Compound & Space group & Case & Method & Mean distance to the closest neighbouring atom [Å] & Slab thickness d between the centres of the outermost atoms [Å] & Shortest interatomic distance [Å] \\
\hline
ZnGeN$_2$ (zinc germanium nitride) & P2$_1$/c & (010) slab, d$_{slab}$ = 15.9 Å & PBEsol & 1.873 & 14.47 & 1.745 \\
NbMnGe$_4$ (100) surface & C2/m & d$_{slab}$ = 12.6 Å & PBE & 2.642 & 11.09 & 2.554 \\
chalcopyrite CdGeAs2 & I-42d & (110) surface, 4.2 Å film & r2SCAN & 2.415 & 3.245 & 2.345 \\
alpha-cristobalite SiO2 & P41212 & (001) surface, 8.8 Å film & PBEsol & 1.592 & 7.902 & 1.524 \\